According to ωB97M-V//ωB97X-D3(BJ), gaseous Pt(CO)2(PH3) (name: dicarbonyl(phosphine)platinum) has a Pt(5d) character of the hole left by vertical ionisation of 41 %, a P(3p) character of the hole left by vertical ionisation of 17 %, a C(2p) character of the hole left by vertical ionisation of 14 %, an O(2p) character of the hole left by vertical ionisation of 11 %, a C(2s) character of the hole left by vertical ionisation of 5 % and a P(3s) character of the hole left by vertical ionisation of 5 %.